Calculated properties

| Formula | Space group | System | Theory | Bond distance r_Al–N (bond with the largest elongation, ε_tensile = 12.5%) [Å] | Bond distance r_Al–N (bond with the largest elongation, ε_tensile = 15%) [Å] | Bond distance r_Al–N (bond with the largest elongation, ε_tensile = 15.6%) [Å] | Bond distance r_Al–N (bond with the largest elongation, ε_tensile = 15.9%) [Å] |
|---|---|---|---|---|---|---|---|
| aluminum nitride (AlN) | P6_3mc | ordered alloy with Zn substituting for 1 of 8 Al atoms, wurtzite phase, neutral Al7ZnN8 cell with P3m1 symmetry, under uniaxial tensile stress in the [0001] direction | r2SCAN | 2.167 | 2.342 | 2.415 | 2.539 |